Simulation summary

| crystal | space group | method | calculated maximum bandgap in the neighbourhood of the Fermi energy [eV] | calculated energy separation between the highest filled and lowest empty states [eV] | lab value |
|---|---|---|---|---|---|
| lithium indium tungstate | C2/c, no. 15 | HISS+SOC | 5.375 | 5.375 | - |
| chalcopyrite zinc silicon arsenide | I-42d, no. 122 | HSE | 1.806 | 1.806 | band gap 1.7 eV (chalcopyrite, 300 K, direct) |